Calculated properties

Task: estimate the rev-vdW-DF2 result for Pt(111) with adsorbed POF<sub>3</sub> (remark: this method missed its lab check on binding energies).
Answer: harmonic free energy of adsorption at 10 Pa and 200 °C 0.83 eV, harmonic free energy of adsorption at 10 Pa and 300 °C 1.05 eV and harmonic free energy of adsorption at 10 Pa and 400 °C 1.27 eV

Task: estimate the r²SCAN+rVV10//rev-vdW-DF2 result for Cu(hfac)(vtms) adsorbed on Al/Cu-terminated η2-CuAl(001) (axes b < c < a) (hfac: hexafluoroacetylacetonate, vtms: vinyltrimethylsilane, SiC5H12) (remark: the same calculation in rev-vdW-DF2 missed its lab check on binding energies).
Answer: harmonic free energy of adsorption at 10 Pa and 200 °C -2.50 eV, harmonic free energy of adsorption at 10 Pa and 300 °C -2.19 eV and harmonic free energy of adsorption at 10 Pa and 400 °C -1.88 eV

Q: What does rev-vdW-DF2 give for Al(CH3CH(CH2)CH3)Cl2 adsorbed on Al-terminated Ni2Al3(10-11) (remark: this method missed its lab check on binding energies)?
A: The harmonic free energy of adsorption at 10 Pa and 200 °C is -1.10 eV, the harmonic free energy of adsorption at 10 Pa and 300 °C is -0.81 eV and the harmonic free energy of adsorption at 10 Pa and 400 °C is -0.54 eV.

Q: What does optB88-vdW//rev-vdW-DF2 give for Hdmap adsorbed on Al/Cu-terminated θ-CuAl2(101) (Hdmap: 1-dimethylamino-2-propanol) (remark: the same calculation in rev-vdW-DF2 missed its lab check on binding energies)?
A: The harmonic free energy of adsorption at 10 Pa and 200 °C is -0.10 eV, the harmonic free energy of adsorption at 10 Pa and 300 °C is 0.19 eV and the harmonic free energy of adsorption at 10 Pa and 400 °C is 0.47 eV.

Task: estimate the rev-vdW-DF2 result for Al/Ru-terminated RuAl(110) with adsorbed Al(CH<sub>3</sub>)Cl<sub>2</sub> (remark: this method missed its lab check on binding energies).
Answer: harmonic free energy of adsorption at 10 Pa and 200 °C -0.81 eV, harmonic free energy of adsorption at 10 Pa and 300 °C -0.55 eV and harmonic free energy of adsorption at 10 Pa and 400 °C -0.29 eV

Task: estimate the optB88-vdW//rev-vdW-DF2 result for Ti(CH3CH(CH3)O)4 adsorbed on Si/Ti-terminated C54-TiSi2(131) (axes a < b < c) (remark: the same calculation in rev-vdW-DF2 missed its lab check on binding energies).
Answer: harmonic free energy of adsorption at 10 Pa and 200 °C -2.26 eV, harmonic free energy of adsorption at 10 Pa and 300 °C -1.91 eV and harmonic free energy of adsorption at 10 Pa and 400 °C -1.56 eV

Q: What does r²SCAN+rVV10//rev-vdW-DF2 give for Mo(321) with adsorbed Mo(C<sub>6</sub>H<sub>6</sub>)<sub>2</sub> (remark: the same calculation in rev-vdW-DF2 missed its lab check on binding energies; an adsorbate's ring lies on the surface, and has nearly left its metal)?
A: The harmonic free energy of adsorption at 10 Pa and 200 °C is -4.72 eV, the harmonic free energy of adsorption at 10 Pa and 300 °C is -4.45 eV and the harmonic free energy of adsorption at 10 Pa and 400 °C is -4.19 eV.